First-principles data

r2SCAN gives TaRuCu4 in F-43m a Poisson's ratio (Hill average) of 0.336, a longitudinal speed of sound in a polycrystal of 5.291 km/s, a transverse speed of sound in a polycrystal of 2.629 km/s and an elastic Debye temperature of 378.1 K.
PBEsol predicts that Nb2Co3Pd in C2 has a Poisson's ratio (Hill average) of 0.362, a longitudinal speed of sound in a polycrystal of 5.527 km/s, a transverse speed of sound in a polycrystal of 2.567 km/s and an elastic Debye temperature of 363.5 K.
PBEsol predicts that SnHg3S4 in P-43m has a Poisson's ratio (Hill average) of 0.475.
PBEsol predicts that NbVB2 in Amm2 has a Poisson's ratio (Hill average) of 0.191, a longitudinal speed of sound in a polycrystal of 9.142 km/s, a transverse speed of sound in a polycrystal of 5.651 km/s and an elastic Debye temperature of 858.2 K.
HSE06 predicts that RhCu7 in Fm-3m has a Poisson's ratio (Hill average) of 0.353, a longitudinal speed of sound in a polycrystal of 4.732 km/s, a transverse speed of sound in a polycrystal of 2.257 km/s and an elastic Debye temperature of 328.1 K.
LC-ωPBE predicts that NaPbIrH6 in F-43m has a Poisson's ratio (Hill average) of 0.340, a longitudinal speed of sound in a polycrystal of 3.148 km/s, a transverse speed of sound in a polycrystal of 1.551 km/s and an elastic Debye temperature of 231.4 K.
LDA predicts that CsCl-type caesium iodide in Pm-3m (at 2 GPa) has a Poisson's ratio (Hill average) of 0.276, a longitudinal speed of sound in a polycrystal of 2.876 km/s, a transverse speed of sound in a polycrystal of 1.601 km/s and an elastic Debye temperature of 156.4 K. In the lab, CsI (CsCl structure, Pm-3m) at ambient pressure shows a longitudinal speed of sound of 2.212 km/s (polycrystal, derived from elastic constants and density, VRH average) and a transverse speed of sound of 1.267 km/s (polycrystal, derived from elastic constants and density, VRH average). In the lab, CsI (CsCl type, Pm-3m) at ambient pressure shows a Poisson's ratio of 0.26. In the lab, CsI (Pm-3m) at ambient pressure shows a Debye temperature of 101 K (calorimetric, approximate high-temperature limit).
PBEsol gives Rb3Ag3Sb2 in R-3m (remark: doubtful: two programs disagree under PBEsol) a Poisson's ratio (Hill average) of 0.303, a longitudinal speed of sound in a polycrystal of 2.461 km/s, a transverse speed of sound in a polycrystal of 1.307 km/s and an elastic Debye temperature of 136.3 K.
PBEsol predicts that NbRu3B in Pm-3m has a Poisson's ratio (Hill average) of 0.238, a longitudinal speed of sound in a polycrystal of 7.180 km/s, a transverse speed of sound in a polycrystal of 4.210 km/s and an elastic Debye temperature of 589.6 K.
rev-vdW-DF2 predicts that LiNbOsSn in F-43m has a Poisson's ratio (Hill average) of 0.307, a longitudinal speed of sound in a polycrystal of 4.992 km/s, a transverse speed of sound in a polycrystal of 2.635 km/s and an elastic Debye temperature of 346.8 K.
r2SCAN predicts that Ti6PdCu in Pm-3 has a Poisson's ratio (Hill average) of 0.360, a longitudinal speed of sound in a polycrystal of 5.676 km/s, a transverse speed of sound in a polycrystal of 2.656 km/s and an elastic Debye temperature of 355.0 K.
r2SCAN gives Sc6Sn2N in Fm-3m a Poisson's ratio (Hill average) of 0.294, a longitudinal speed of sound in a polycrystal of 5.437 km/s, a transverse speed of sound in a polycrystal of 2.935 km/s and an elastic Debye temperature of 358.4 K.